Simulation summary

When neutral Co_Ti (12-fold site) in Ti2NbCo3 [No. 74] (24 atoms/cell) is calculated with GGA-PBEsol, the D(E) averaged from about 0.4 eV below to about 0.4 eV above EF is 0.934 states/eV per atom, the spin polarization ratio near the Fermi energy is 2.47 %, the total spin moment ms of the cell is 2.869 μB and the largest single-site spin moment (m_max) is 0.818 μB.

We ran GGA-PBEsol on the Ag5SF4(110) surface [No. 87] (film 11.0 angstroms in thickness) and found that its work function Φ is 6.92 eV.

When the (101) surface of Ag4Cu [P4/nmm] (11.3 Å film) is calculated with AM05 (remark: doubtful: it includes the strain energy of another functional's geometry), the surface energy is 1.26 J/m2.

We ran HSE on the (100) surface of Sr2Au2Al [Fdd2] (8.1 Å film) and found that its computed electronic band gap is 0.00 eV.

When Ge3Se2S [No. 38] is calculated with OFR2, the D(E) averaged from about 0.4 eV below to about 0.4 eV above EF is 0.095 states/eV per atom.

We ran HSE12s+SOC on the (101) surface of YNi2Cu4 [I4/mmm] (11.3 Å film) and found that its D(E) averaged from about 0.2 eV below to about 0.2 eV above EF is 0.371 states/eV per atom.

We ran mBEEF on a neutral Te-on-Ge antisite in AgCuHgGeTe4 [I-4] (32-atom cell, from the pure elements) (remark: doubtful: it includes the strain energy of another functional's geometry) and found that its defect formation energy is 1.26 eV.

We ran r2SCAN+rVV10 on BaIr2B2 [No. 139] and found that its D(E) averaged from about 0.4 eV below to about 0.4 eV above EF is 0.262 states/eV per atom.